Q: What does SOGGA give for Ba2V2Ni2As3P (space group C2) (remark: doubtful: it includes the strain energy of another functional's geometry)?
A: The formation energy referenced to the I-4m2 phases of BaVNiP₂ and BaVNiAs₂ is 1.283 meV per atom.